Simulation summary

Lu1 Ni4 Sn1 in F-43m, (001) in-plane biaxial strain of -1%
functional: DFT (PBEsol)
DOS within ~0.2 eV of EF: 0.834 states/eV per atom
E(ε) − E(0): 1.763 meV per atom
average in-plane stress (tensile positive): -2.064 GPa

wurtzite MgO in P63mc
functional: HSE06@PBE
computed energy band gap: 5.1 eV
expt.: MgO (NaCl type, Fm-3m): band gap 8.0 eV

ScNi6C2Te2 in Pm, +2.4% biaxial strain in the (100) plane
functional: DFT (PBEsol)
distance from C to its farthest first-shell neighbor: 1.996 Å
out-of-plane strain normal to (100): -1.905 %

Au1 Na1 O2 in C2/m
functional: r2SCAN meta-GGA
electron effective mass m*: 0.70 m₀

GeSi3C4 in P3m1, -1.5% biaxial strain in the (0001) plane, other dimensions held
functional: PET-OMat-S (machine-learned potential)
E(ε) − E(0): 8.650 meV per atom
average in-plane stress (tensile positive): -8.780 GPa

S1 Te1 Zn2 in R3m
functional: Stillinger-Weber (force field)
atomic volume: 24 Å^3/atom

O8 Ti3 Zr1 in P2/m
functional: DFT (PBEsol)
computed energy band gap: 1.9 eV

Bi1 Sb3 Se6, nanosheet
functional: WC
electron affinity (EA): 5.1 eV

hcp Al in P63/mmc
functional: r2SCAN meta-GGA
C13: 56.23 GPa
C33: 141.6 GPa
C44: 20.41 GPa
Poisson's ratio (Hill): 0.342
polycrystalline longitudinal sound velocity: 6.854 km/s
S-wave velocity of the polycrystalline material: 3.356 km/s
expt.: Al (Fm-3m): Poisson's ratio 0.33 (>99.5% pure), longitudinal speed of sound 6260 m/s (from measured elastic properties), transverse speed of sound 3111 m/s (293 K)

As1 Nb2 O10 Ta1 in Pm, uniaxially strained by -2% along [010]
functional: SCAN
computed Eg^dir: 1.113 eV

diamond-cubic Ge in Fd-3m
functional: DFT (PBEsol)
incompressibility: 68 GPa
expt.: bulk modulus 75 GPa (diamond, single crystal, adiabatic)

La2 Lu1 O6 Y1 in P3m1
functional: DFT (PBE)
remark: doubtful
mh* (harmonic average over directions): 1.211 m₀

Al1 N5 Sc2 Y2 in R3m
functional: MACE-MPA-0 (machine-learned potential)
incompressibility: 185 GPa

Cd1 S3 Zn2 in Imm2, (100) in-plane biaxial strain of +0.5%
functional: Stillinger-Weber (force field)
E(ε) − E(0): 0.402 meV per atom
average in-plane stress (tensile positive): 0.594 GPa

Cl8 Hf1 Zr1 in P2, (001) in-plane biaxial strain of +1.5%
functional: rev-vdW-DF2
remark: doubtful
mh* (harmonic average over directions): 2.060 m₀

NbSSe in P63mc, at 1 GPa
functional: rev-vdW-DF2
atomic volume: 20 Å^3/atom